DFT results

PBEsol run on CdAsP [C2] (remark: without LO-TO splitting) finished: highest phonon wavenumber at q = 0 (without LO–TO splitting) = 431 cm^-1
r2SCAN run on SnC [P3m1], +1.6% biaxial strain in the (0001) plane (remark: doubtful) finished: mean high-frequency relative permittivity = 9.782, direction-averaged n(0) = 3.128